Crystal & Symmetry & Case & Functional & Remark & Result \\
\hline
Ca$_{3}$Ni$_{6}$Ge$_{2}$ & #229 & - & r²SCAN & - & crystal density 5.90 g/cm³; energy relative to competing phases 45 meV per atom; cohesive energy of the solid 4.14 eV atom⁻¹; N(E$_{F}$) 0.58 per eV per atom \\
Sc2ZrN3 & C2/m & - & r²SCAN & - & crystal density 5.33 g/cm³; energy relative to competing phases 1 meV per atom; cohesive energy of the solid 6.83 eV atom⁻¹; N(E$_{F}$) 0.19 per eV per atom \\
FeZrF6 & P-1 & neutral Fe vacancy & r²SCAN+U & - & total magnetic moment change ΔM upon vacancy formation 4.9 μ_B \\
Sc$_{6}$O & #148 & - & r²SCAN+rVV10 & the magnetic order is undecided & max. atomic moment 0.23 μ_B; J$_{s}$ 0.31 T; absolute DOS spin polarization at E$_{F}$ 43 %; ferromagnetic stabilization energy relative to the lowest competing magnetic order 0.0 meV per magnetic atom \\